Calculated properties

PBE0-D3(BJ)//ωB97X-D3(BJ) gives the gas-phase dissociative ionization e⁻ + RhCp(C2H4)(CO) → Rh(C2H4)(CO) + Cp⁺ + 2 e⁻ (remark: not checked against measurements) a thermochemical threshold energy at 0 K of 11.75 eV.
B2GP-PLYP-D3(BJ)//ωB97X-D3(BJ) gives the gas-phase dissociative ionization e⁻ + HfMe → Hf + CH3⁺ + 2 e⁻ (remark: not checked against measurements; an atom's spin-orbit lowering may be too small) a thermochemical threshold energy at 0 K of 12.71 eV.
CCSD(T)//ωB97X-D3(BJ) gives the appearance of H⁺ from gaseous SnH(NH<sub>2</sub>)<sub>3</sub> under electron impact (co-products: Sn(NH<sub>2</sub>)<sub>3</sub> + 2 e⁻) (remark: not checked against measurements) a thermochemical threshold energy at 0 K of 16.63 eV.
B2GP-PLYP-D3(BJ)//ωB97X-D3(BJ) predicts that the gas-phase dissociative ionization e⁻ + guan → (CH3)2NC(N)NCH(CH3)2 + iPr⁺ + 2 e⁻ (parent molecule: the neutral radical of the N,N'-diisopropyl-2-dimethylamidoguanidinato ligand) (remark: not checked against measurements) has a thermochemical threshold energy at 0 K of 10.36 eV.
r2SCAN-D4//ωB97X-D3(BJ) predicts that the gas-phase dissociative ionization e⁻ + SiMe2(nBu) → SiMe(nBu) + CH3⁺ + 2 e⁻ (remark: not checked against measurements) has a thermochemical threshold energy at 0 K of 12.96 eV.
r2SCAN-D4//ωB97X-D3(BJ) predicts that the gas-phase dissociative ionization e⁻ + HfCpCl2 → HfCpCl⁺ + Cl + 2 e⁻ (remark: not checked against measurements) has a thermochemical threshold energy at 0 K of 11.81 eV.
CCSD(T)//ωB97X-D3(BJ) predicts that the reaction IrOBr(g) + e⁻ → IrBr⁻(g) + O(g) (remark: not checked against measurements; some of this molecule's thresholds have a large triples correction; spin-contaminated; a ground state's spin is unsure) has a thermochemical threshold energy at 0 K of 3.29 eV.
B2GP-PLYP-D3(BJ)//ωB97X-D3(BJ) predicts that the gas-phase ion-pair formation e⁻ + Hf(SiMe3)(OMe)3 → Hf(SiMe3)(OMe)2⁺ + OCH3⁻ + e⁻ (remark: not checked against measurements) has a thermochemical threshold energy at 0 K of 9.64 eV.
PBE0-D3(BJ)//ωB97X-D3(BJ) gives the electron-impact fragmentation of C<sub>2</sub>F gas into the cation CF⁺ and the atomic anion C⁻ (parent molecule: fluoroethynyl radical) (remark: not checked against measurements) a thermochemical threshold energy at 0 K of 13.43 eV.
B2GP-PLYP-D3(BJ)//ωB97X-D3(BJ) predicts that the gas-phase ion-pair formation e⁻ + In(allyl)Me → In(allyl)⁺ + CH3⁻ + e⁻ (remark: not checked against measurements) has a thermochemical threshold energy at 0 K of 7.61 eV.
B2GP-PLYP-D3(BJ)//ωB97X-D3(BJ) predicts that the appearance of Br⁺ from gaseous MnBr<sub>3</sub> under electron impact (co-products: MnBr<sub>2</sub> + 2 e⁻) (remark: not checked against measurements) has a thermochemical threshold energy at 0 K of 12.62 eV.
ωB97M-V//ωB97X-D3(BJ) predicts that the electron-impact fragmentation of NCl<sub>2</sub>Br gas into the cation NCl<sub>2</sub>⁺ and the atomic anion Br⁻ (remark: not checked against measurements) has a thermochemical threshold energy at 0 K of 7.73 eV.
r2SCAN-D4//ωB97X-D3(BJ) predicts that the NH<sub>2</sub>⁻ + W DEA channel of gaseous W(NH<sub>2</sub>) (remark: not checked against measurements; includes a large, rough spin-orbit shift; a ground state's spin is unsure) has a thermochemical threshold energy at 0 K of 2.78 eV.
B2GP-PLYP-D3(BJ)//ωB97X-D3(BJ) gives the gas-phase dissociative electron attachment e⁻ + Mo(NtBu)(NH2)2 → Mo(NtBu)(NH2)⁻ + NH2 (remark: not checked against measurements; a ground state's spin is unsure; spin-contaminated) a thermochemical threshold energy at 0 K of 2.85 eV.
CCSD(T)//ωB97X-D3(BJ) gives the gas-phase ion-pair formation e⁻ + SiH3(SMe) → SiH2(SMe)⁺ + H⁻ + e⁻ (remark: not checked against measurements) a thermochemical threshold energy at 0 K of 10.03 eV.
r2SCAN-D4//ωB97X-D3(BJ) gives electron-induced heterolytic cleavage of an isolated Ge(O)H<sub>2</sub> molecule into O⁻ and the ion–neutral complex GeH<sub>2</sub>⁺ (remark: not checked against measurements) a thermochemical threshold energy at 0 K of 12.11 eV.
ωB97M-V//ωB97X-D3(BJ) gives electron-impact dissociative attachment of ZnFCl gas forming ZnF and Cl⁻ (remark: not checked against measurements) a thermochemical threshold energy at 0 K of 0.81 eV.
ωB97M-V//ωB97X-D3(BJ) predicts that the gas-phase dissociative electron attachment e⁻ + IrCl(NH2) → Ir(NH2) + Cl⁻ (remark: not checked against measurements; a ground state's spin is unsure) has a thermochemical threshold energy at 0 K of 0.28 eV.
r2SCAN-D4//ωB97X-D3(BJ) gives the electron-impact fragmentation of CrCl<sub>4</sub> gas into the cation CrCl<sub>3</sub>⁺ and the atomic anion Cl⁻ (remark: not checked against measurements) a thermochemical threshold energy at 0 K of 9.15 eV.
ωB97M-V//ωB97X-D3(BJ) gives the ionizing electron–WCl<sub>2</sub>(OH) collision producing WCl<sub>2</sub> + OH⁺ + 2e in the gas phase (remark: not checked against measurements; a ground state's spin is unsure) a thermochemical threshold energy at 0 K of 17.83 eV.
ωB97M-V//ωB97X-D3(BJ) gives the gas-phase dissociative electron attachment e⁻ + SnMe3(acac) → SnMe3 + acac⁻ (acac: acetylacetonato) (remark: not checked against measurements) a thermochemical threshold energy at 0 K of 0.56 eV.
r2SCAN-D4//ωB97X-D3(BJ) predicts that the EI fragmentation pathway TaCl + e⁻ → Ta⁺ + Cl + 2e⁻ (gas phase) (remark: not checked against measurements; includes a large, rough spin-orbit shift; a ground state's spin is unsure; an atom's spin-orbit lowering may be too small) has a thermochemical threshold energy at 0 K of 11.69 eV.
ωB97M-V//ωB97X-D3(BJ) gives e + CrO<sub>2</sub>F → F + CrO<sub>2</sub>+ + 2e (dissociative ionization, gas phase) (remark: not checked against measurements; the double hybrid and the other functionals disagree) a thermochemical threshold energy at 0 K of 14.65 eV.
ωB97M-V//ωB97X-D3(BJ) predicts that the gas-phase dissociative electron attachment e⁻ + SnCl2(NMe3) → SnCl(NMe3) + Cl⁻ (remark: not checked against measurements) has a thermochemical threshold energy at 0 K of 0.60 eV.